α-cristobalite SiO2(101) with 4.9 single silanols per nm², band of the symmetric C-H stretch of CH2 bonded to C and O (one mode per cell) at the reacting site after the step O-H* + SiMe3(OEt) → O-SiMe2(OEt)* + CH4, 1.6 nm² cell / rev-vdW-DF2 (remark: the product may have lower forms) / mean internuclear distance r of the bonds taking part in the stretch 1.105 Å